- Ag3TeF8 (space group C222): DFT-HSE06 calculated band gap 0.3 eV
- Ta3SnC2 (space group P63/mmc): DFT-r2SCAN calculated fundamental gap including spin–orbit effects 0.00 eV
- ordered Rb₀.₄K₀.₆Br (space group C2/m): r2SCAN with spin–orbit coupling spin-orbit-induced spin splitting in the valence band 0.00 meV, α (VB spin splitting) 0.00 eV Å, conduction band spin-splitting energy 0.00 meV, spin-splitting strength α in the conduction band 0.00 eV Å
- Y6RuTe5 (space group C2/m): r2SCAN+rVV10 minimum yttrium–ruthenium bond distance d_min 2.70 Å, minimum yttrium–tellurium bond distance d_min 3.10 Å
- Ca₂FeRhO₆ (space group P1̄): r2SCAN+U magnetic moment 0.2 μB/atom
- CaCo₂B₆ (space group Immm): DFT-r2SCAN L* (CIELAB colour) 74, a* 1, CIELAB b* 9, chroma (C*ab) 10
- Ca₃Zn₈Sn₃ (space group Immm): DFT-r2SCAN occupation n_3d per Zn atom 10, occupied Zn 3d band centre relative to EF -7.54 eV, occupation n_5s per Sn atom 1.7, occupied Sn 5s band centre relative to EF -7.28 eV, occupation n_5p per Sn atom 3.5, occupied Sn 5p band centre relative to EF -2.86 eV
- C₇H₅NO₅ (space group P1̄): DFT-HSE06 calculated Eg (direct) 3.49 eV, calculated fundamental gap including spin–orbit effects 3.47 eV
- Ag₂Au₃Zn₃ (space group Immm): DFT-r2SCAN (remark: metallic, and in good metals electrons carry most of the heat) B/G ratio 5.76, speed of sound (longitudinal) 3.46 km s⁻¹, transverse sound velocity 1.30 km s⁻¹, average sound speed v_avg 1.48 km s⁻¹, Debye temperature θD 174 K, minimum lattice thermal conductivity 0.53 W/m-K
- iron(III) oxyfluoride (space group I4₁/a): r2SCAN+U magnetic moment 0.0 μB/atom
- Y₄Rh₃Ir (space group P4/mmm): DFT-r2SCAN abs. cross section per particle volume (small sphere in water, 400–700 nm) 25 μm²/μm³, abs. cross section per particle volume (small sphere in water, 700–1350 nm) 5.5 μm²/μm³
- LaMg₄Pd₂ (space group P4₂/mnm): DFT-r2SCAN ε″ (interband, 0.5 eV) 99, ε″ (interband, 0.75 eV) 49, ε″ (interband, 1 eV) 40, ε″ (interband, 1.25 eV) 31, ε″ (interband, 1.5 eV) 20, ε″ (interband, 2 eV) 15